According to HSE06 with spin-orbit coupling, cubic ScIn7Al24P32 in P-43m, cubic has a HSE06 band-gap energy (SOC included) of 2.31 eV, a spin-orbit split-off energy ΔSO (HSE06) of 0.098 eV, a VBM spin splitting (HSE06) of 0.000 meV, a conduction-band ΔSO (HSE06+SOC) of 0.014 eV, a spin splitting at the bottom of the conduction band with the HSE06 hybrid functional of 0.000 meV and a HSE06 k-linear spin-splitting coefficient at the CBM of 0.00 eV Å.
According to HSE06 with spin-orbit coupling, tetragonal Al2BiP in I-42d, tetragonal has a HSE06 band-gap energy (SOC included) of 1.16 eV, a spin-orbit split-off energy ΔSO (HSE06) of 1.273 eV, a VBM spin splitting (HSE06) of 5 meV, a linear spin-splitting coefficient at the valence band maximum (HSE06) of 0.23 eV Å, a Rashba-like share of the spin pattern at the top of the valence band (HSE06 hybrid functional) of 0.00 % and a proportion of spin along one axis at the top of the valence band (HSE06 functional) of 50 %.